Computed values

compound  symmetry  method  alloy formation enthalpy from the C2/m parent compounds Si3Ge and Sn3Ge [meV per atom]
SnSi2Ge  Cm  HSE06  64.67